First-principles data

HSE06 predicts that the Se-O pair (Se_As–O_As) in GaAs (gallium monoarsenide) (charge +1, spin 1/2, about Cs symmetry, nucleus: As with 4 Ga at 2.43 to 2.46 Å, 6.32 Å from the atom with the most spin) (remark: this charge is never the stable one; the isotropic part lacks core polarization; in a test radical the isotropic part was over 25% off the all-electron value) has an arsenic-75 hyperfine tensor eigenvalue with the smallest absolute value of 12.5 MHz, a ⁷⁵As A-tensor principal value (second largest in magnitude) of 13.0 MHz and a ⁷⁵As principal hyperfine coupling constant of largest magnitude of 26.6 MHz.